Calculated properties

dual cation-doped m-ZrO<sub>2</sub> (P21/c) with Y on 6.25% and Sc on 6.25% of cation sites and charge-compensating vacancies on 3.12% of O sites, zero pressure, one Zr<sub>28</sub>Y<sub>2</sub>Sc<sub>2</sub>O<sub>62</sub> SQS by r2SCAN+rVV10 => effective coordination number of yttrium 6.7, mean bond distance of Y to its bonded neighbours 2.273 Å, effective coordination number of zirconium 6.6, mean bond distance of Zr to its bonded neighbours 2.137 Å, effective coordination number of scandium 5.8, mean bond distance of Sc to its bonded neighbours 2.110 Å
rutile TiO<sub>2</sub> in P4<sub>2</sub>/mnm, tetragonal, La<sub>Ti</sub> defect by r2SCAN with HSE06 band edges (remark: this method missed its lab check) => highest stable defect charge state 1 e, lower end of the stable charge-state range -1 e
SiCl<sub>4</sub> on clean Ge(100)-p(2×2) with buckled dimers, 0.78 intact molecules per nm² by RPA+rSE@PBEsol//r2SCAN+rVV10 (remark: not checked against measurements; at best metastable, as a reacted form is lower in r2SCAN+rVV10) => adsorption energy, negative when adsorption is favourable -0.42 eV
Al vacancy on the Al/Ru-terminated (112) surface of Os<sub>2</sub>Al<sub>3</sub>-type Ru<sub>2</sub>Al<sub>3</sub>, unreconstructed surface, lowest-energy termination by r2SCAN + transition-state theory with r2SCAN vibrations (remark: this method missed its lab check on pure metals' adatoms; this ideal face wouldn't be stable in equilibrium; uses lower magnetic states in which it wasn't relaxed) => log10 of the defect diffusion coefficient along [-110] in cm²/s at 300 °C -11.2, base-10 logarithm of the surface mass-transport coefficient δD in cm³ s⁻¹ in the [-110] direction at 100 °C, stoichiometric material -39.0, base-10 logarithm of the surface mass-transport coefficient δD in cm³ s⁻¹ in the [-110] direction at 300 °C, stoichiometric material -28.9, base-10 logarithm of the surface mass-transport coefficient δD in cm³ s⁻¹ in the [-110] direction at 400 °C, stoichiometric material -26.1